Calculated properties

optB88-vdW//rev-vdW-DF2 run on reaction Al(CH3CH(CH2)CH3)I* → Al(CH3CH(CH2)CH3)* + I* on Al/Cu-terminated η2-CuAl(001) (axes b < c < a) (remark: the same calculation in rev-vdW-DF2 missed its lab check) finished: E_TS − E_IS, with the adsorbed reactant as initial state = 0.20 eV
r²SCAN+rVV10 run on α-cristobalite SiO2(101) slab bearing 4.9 single silanols (≡Si-OH) per square nanometer of surface, band of the bend of OH bonded to Hf and Si (mixed with the Si-O stretch of OH bonded to Si; one mode per cell) at the reacting site after the step O-Hf(OMe)3* → O-HfH(OMe)2* + H2C=O (earlier: Hf(OMe)4 monomer binds at O-H and loses OMe as MeOH), computational cell 1.6 nm² in area (remark: the product may have lower forms) finished: proportion of the band due to the named motion = 52 %
rev-vdW-DF2 run on atomic O overlayer on Cu(111), O coverage of 9.9 atoms/nm² (remark: this method missed its lab check on pure metals; the layer reconstructs the surface, and other reconstructions may be lower; metastable, as a structure with a displaced host atom lies over 1 eV lower) finished: mean adsorption energy per O atom, O taken from gaseous H2O minus H2, negative if exothermic = 1.24 eV
optB86b-vdW on r²SCAN geometries run on hexagonal HfB2 [P6/mmm], Cr diffusing by the vacancy mechanism, substituting for Hf, as a complex with a vacant Hf site (remark: not checked against measurements; may not be converged with the cell's size) finished: binding energy of the solute–vacancy pair (positive values mean binding) = 0.30 eV
PBE0-D3(BJ)//ωB97X-D3(BJ) run on the gas-phase dissociative ionization e⁻ + AsH2(NMe2) → AsH2 + NMe2⁺ (rearranged) + 2 e⁻ (remark: not checked against measurements) finished: 0 K thermochemical threshold energy = 8.06 eV
ωB97M-V/C-PCM//B3LYP-D4 run on B-O bond-breaking step in the etching of borosilicate glass by aqueous HF + H3O⁺ (cluster model BF2-OSi(OH)3), 3 additional explicit water molecules, 1 M preassociated etchant, associative pathway (remark: this method missed its lab check; the change with temperature is unreliable; rough, as its top isn't a saddle) finished: common logarithm of the transition-state theory (TST) rate per bond per second with 1 molar pre-associated etchant at 80 °C = 4.6
rev-vdW-DF2 run on reaction RuH2(PF3)4* → RuH2(PF3)3* + PF3* on Al-terminated RuAl(100) precovered with 4.3 C2H5 per nm², slab area 1.61 × 10⁻¹⁴ cm² per cell (remark: this method missed its lab check on clean surfaces' barriers; an adsorbed state may be short-lived; only a state on top of the layer, and a chemisorbed one may have been missed; the barrier may be too high, as the path starts above the reactants' lowest state) finished: E_TS − E_IS, with the adsorbed reactant as initial state = 1.51 eV
transition-state theory with Eckart tunneling on PW6B95-D3(BJ)//ωB97X-D3(BJ) run on V(N(CH3)2)4(g) + H(g) → V(CH3NCH2)(N(CH3)2)3(g) + H2(g) (remark: not checked against measurements) finished: base-10 logarithm of the limiting high-pressure rate constant k_∞ in cm³ molecule⁻¹ s⁻¹ at 100 °C = -10.4, base-10 logarithm of the limiting high-pressure rate constant k_∞ in cm³ molecule⁻¹ s⁻¹ at 200 °C = -10.3, base-10 logarithm of the limiting high-pressure rate constant k_∞ in cm³ molecule⁻¹ s⁻¹ at 300 °C = -10.2, base-10 logarithm of the limiting high-pressure rate constant k_∞ in cm³ molecule⁻¹ s⁻¹ at 400 °C = -10.1
HSE06 on r²SCAN geometries run on amorphous InGaZnO_x (In/Ga/Zn molar ratio 3/2/1), In atom (bonded to 6 O and 1 H; to 6 O without the defect; 2.37 Å from the defect) at an O vacancy holding one H (charge -1; as H on metal; the missing O was bonded to 2 In and 1 Ga; nearest metals Ga at 1.7 Å, In at 1.8 Å, In at 2.2 Å, Ga at 3.1 Å and Ga at 3.4 Å) (remark: such values missed their lab check, which had only other elements; a learned potential made the glass; it may ionize in a larger cell; metals trap two of the electrons, and in HSE06 such forms are almost never as stable as charge +1) finished: ¹¹⁵In C_Q = -314 MHz
HSE06-D3(BJ)//r²SCAN+rVV10 run on β-ZrF4 (100) facet, reaction Zr(DME)* + 4 F* → Zr vacancy + ZrF4(DME)(g) (DME = 1,2-dimethoxyethane) at a top Zr atom (originally bonded to 6 F), periodic surface cell, 1.54 nm² in area (remark: not checked against measurements) finished: ΔE_des of the etch product = 3.39 eV
optB86b-vdW run on a bilayer of GaSe-type In2SeTe (Te-In-In-Se from the bottom) on GaSe-type In2SeTe (Se-In-In-Te from the bottom) midway between AbbA BaaB and AbbA CbbC stacking, sites lettered from the bottom, anions in capitals (remark: not checked against measurements; sensitive to the choice of valence shells) finished: relative stacking energy (reference: AbbA BaaB) = 23.66 meV per unit cell, d_int (distance between the layers' facing atomic planes) = 3.435 angstrom
RPBE on rescaled rev-vdW-DF2 geometries run on Pd substituting for one Ir atom 2.2 Å beneath the stepped Ir(211) surface (remark: the same calculation in rev-vdW-DF2 missed its lab check on pure metals) finished: substitution energy of Pd for Ir relative to bulk Pd and bulk Ir = 0.32 eV, seg. energy (ref. like site at depth 4.6 Å, negative favors this site) = -0.16 eV
RPBE on r²SCAN geometries run on bare Si(100), with buckled dimers (p(2×2)), one impact of a neutral 25 eV Xe atom, incident along the normal, on a line that passes 1.79 Å from Si at the top and 0.84 Å from Si 1.4 Å below the top, slab at 0 K (remark: not checked against measurements; a longer run might end differently; not converged with the k-mesh; one trajectory, not a mean) finished: E_final − E_initial (relaxed slab + outgoing species at rest vs. untouched slab + free projectile) = 4.89 eV
optB88-vdW//rev-vdW-DF2 run on MoF5* → MoF4* + F* on Cl-precovered, Si-terminated tetragonal MoSi2(112) (6.5 Cl/nm²), slab area 1.24 × 10⁻¹⁴ cm² per cell (remark: the same calculation in rev-vdW-DF2 missed its lab check on clean surfaces' barriers; the surface itself rearranges; the layer rearranges into a higher form than its reference, and a lower one may exist; may include a further rebuilding of the surface; it binds differently on the clean surface) finished: TS energy shift, covered minus clean surface, gas-referenced = 1.87 eV
RPBE ΔSCF on r²SCAN+rVV10 geometries run on clean Al(111), surface Al atom (bonded to 6 Al, and to N of the adsorbate; 0.6 Å above the adsorbate-free surface's top heavy atom; one of 2 alike) beside intact adsorbed Sn(NMe2)4, coverage = 0.91/nm2 (remark: its lab check passed, but had no case like this; partly dissociated, with a bond stretched by over 18%; at best metastable, as a reacted form is lower) finished: Al 2p3/2 BE (vs. E_F, one-point calibration to experiment) = 72.83 eV, Al 2p3/2 binding energy shift relative to the substrate peak = 0.18 eV
ωB97M-V//r²SCAN+rVV10 run on SiH3(NMe2) adsorbed on β-Si3N4(0001) with 6.0 Si-H and 6.0 NH per nm², coverage 0.67 × 10¹⁴ cm⁻², molecular state (remark: not checked against measurements) finished: adsorption energy (negative if bound) = -0.56 eV
RPBE//r²SCAN+rVV10 run on rutile-type SnO2(110) with an adsorbed coverage of 6.2 H per nm² on the initially bare surface, periodic surface cell, 1.29 nm² in area (remark: a rebuilt layer, which a real surface needn't reach; electrons probably enter the slab's conduction band, so it's sensitive to the cell and method; sensitive to the slab's thickness) finished: change in vacuum level on surface modification, aligned to the potential in the slab interior = -2.08 eV
r²SCAN+rVV10 on r²SCAN geometries run on excess Ag atom in a SiC:H dielectric with 42% H, lowest-energy site per supercell, averaged over supercells (remark: not checked against measurements; the glass is a bond-switching model) finished: (+/0) thermodynamic transition level above the valence band edge = 1.22 eV, (0/-) thermodynamic transition level above the valence band edge = 1.33 eV
RPBE//r²SCAN+rVV10 run on H-terminated InN(000-1) apart from the reaction site, reaction C2H5* + H* → C2H6(g) (recombinative desorption) at two neighbouring top atoms (N-C2H5 and N-H), 75% H coverage of the top-layer atoms, lateral cell area 1.30 nm² (remark: not checked against measurements; its electronic state is in doubt) finished: reaction energy with products still adsorbed = 3.22 eV, energy of desorption of the gaseous product = -0.16 eV
HSE06//r²SCAN+rVV10 run on Ge(100)-(2×1), with one H on each dimer atom, after adsorbing 6.3 O per nm², removal of one surface atom as GeH(g), 1.28 nm² cell (remark: not checked against measurements; a rebuilt layer, which a real surface needn't reach; an upper bound) finished: removal energy of the most easily removed site found, with surface species providing any ligands = 4.95 eV
HSE06 on r²SCAN geometries run on interstitially incorporated Ir in amorphous MgSiO3, lowest-energy site per supercell, averaged over supercells (remark: not checked against measurements; a learned potential made the glass) finished: (3+/2+) thermodynamic transition level above the valence band edge = 2.12 eV, (2+/+) thermodynamic transition level above the valence band edge = 2.17 eV, (+/0) thermodynamic transition level above the valence band edge = 2.83 eV, (0/-) thermodynamic transition level above the valence band edge = 3.64 eV
ωB97M-V/SMD//B3LYP-D4 with no outer waters run on monoanion [Ge(H3SiO4)2(OH)3]⁻ in water solution, trigonal bipyramidal, singlet, ligand bound by 2 O, protonated at O ×6; ligand, in any protonation state: silicate finished: E_HOMO = -10.774 eV, LUMO level (possibly a diffuse orbital) = 0.509 eV, solvation free energy (continuum model) = -302.7 kJ/mol, dipole moment μ about the centre of mass = 1.71 D
r²SCAN on HSE06 geometries run on beta-Ga2O3, Au at the Ga position, charge -1, spin 1/2, on the Ga site with 6 O at a mean 2.00 Å, about C1 symmetry, nucleus: Ga with 6 O at 1.94 to 2.10 Å, 3.16 Å from the atom with the most spin (remark: the isotropic part lacks core polarization; in a test radical the isotropic part was over 25% off the all-electron value) finished: isotropic hyperfine parameter a(⁶⁹Ga) = -21.9 MHz, ⁶⁹Ga anisotropic hyperfine parameter b (A∥ = a + 2b) = -0.28 MHz
DFT-r2SCAN run on monoclinic InGaZnO4 [P2/m], F-Al pair (F_i–Al_Ga), ordered cations, spin moment of 3 μB in the +2 charge state and 2 μB in the +1 charge state (remark: the same atoms are lower as another defect; one charge would lose its carrier to a band; depends on the cell's size; from an extrapolated curve; such barriers missed their lab check, and real ones can be far lower) finished: classical hole capture barrier at charge +1 from the configuration coordinate diagram = 0.37 eV
PBEsol on HSE06 geometries run on HfZrO4 [Pc], Y-Al pair (Y_Hf–Al_Zr), polar orthorhombic phase, Hf and Zr in alternate (001) planes, charge -1, spin 1/2, about C1 symmetry, nucleus: Zr with 7 O at 2.03 to 2.31 Å, 4.67 Å from the atom with the most spin (remark: this charge is never the stable one; the isotropic part lacks core polarization) finished: axial hyperfine parameter b of ⁹¹Zr (defined by A∥ = a + 2b) = -1.17 MHz
ωB97M-V/C-PCM//B3LYP-D4 run on the aqueous cleavage of the Sn-O bond of Sn(OH)3-OSn(OH)3 (a cluster model of SnO2) by H3PO4, 2 further explicit waters, etchant at 1 mol/L, a path on which the metal first binds the new group (remark: this method missed its lab check; includes the metal's uptake of water; the metal may hold too few waters; forms with a further bridge, which can be much lower, were left out) finished: G_rel of the reactant complex (RC) at 25 °C, with the infinitely separated reactants set to zero = -56.3 kJ/mol, ΔG at 25 °C from the separated reactants to the first transition state (Sn–O bond formation with hydrogen transfer) = -47.1 kJ/mol, G_rel of the 1st intermediate (intact bond, new metal-bound group other than H2O, T = 25 °C, referenced to separated reactants) = -99.9 kJ/mol, Gibbs energy of the 2nd intermediate with respect to the infinitely separated reactants at 25 °C (bond retained, new group other than water coordinated to the metal) = -122.3 kJ/mol, ΔG_PC relative to isolated reactants (T = 25 °C) = -77.6 kJ/mol
optB88-vdW//rev-vdW-DF2 run on NH3* → NH2* + H* on Mo(321) precovered with 14.4 NH/nm², slab area 1.11 × 10⁻¹⁴ cm² per cell (remark: the same calculation in rev-vdW-DF2 missed its lab check on clean surfaces' barriers; the search may have missed a lower arrangement of the layer; any barrier to entering the layer is left out) finished: saddle-point energy with respect to the gaseous reactant = -0.21 eV
rev-vdW-DF2 run on bilayer of GaSe-type GaInS2 (S-Ga-In-S from the bottom) on SnS2 in AbC AbbA stacking, bottom-up stacking notation, uppercase anions, strained into a commensurate 1×1 cell (remark: not checked against measurements) finished: valence band edge E_v relative to the vacuum above the top surface = -6.666 eV, conduction band edge E_c relative to the vacuum level on the upper side = -5.788 eV
DD-PBE0 on HSE06 geometries run on hexagonal La2O3 [P-3m1], Sr on La's site next to a vacancy of O, charge 0, spin 1/2, on the O site with 6 La at a mean 2.73 Å, about Cs symmetry, nucleus: La with 6 O at 2.30 to 2.71 Å, 4.12 Å from the atom with the most spin, mean of 2 alike finished: net unpaired spin inside the atomic Voronoi polyhedron = 0.118 electrons
HISS run on fluorine substituting for oxygen in amorphous indium gallium zinc oxide (In:Ga:Zn = 1:1:2), where the host O atom was bonded to Zn at 1.94 and 2.00 Å, to In at 2.12 Å and to Ga at 2.14 Å (remark: a learned potential made the glass; not checked against measurements; one site in one model; includes a lasting rearrangement of the glass) finished: Fermi level, counted upwards from the conduction band minimum, at which the ion takes two electrons and parts into a neutral O vacancy and a distant ion (charge +1) = 0.00 eV
G0W0@ωB97X-D3(BJ)//ωB97X-D3(BJ) run on gaseous InMe2(iPr), name: isopropyldimethylindium finished: negative of the energy of occupied level 1 relative to vacuum, counted from the highest, degenerate levels grouped = 8.5 eV
rev-vdW-DF2 run on monolayer HfS2 supported by a polar CuInP2Se6 monolayer, √3×√3/1×1 supercell, twist angle 30°, polar layer strained to match, its polarization pointing toward HfS2, which is on its Cu side (remark: not checked against measurements; rough, as the gap is nearly or fully closed) finished: valence band edge E_v relative to the vacuum above the top surface = -5.478 eV, conduction band edge E_c relative to the vacuum level on the upper side = -5.345 eV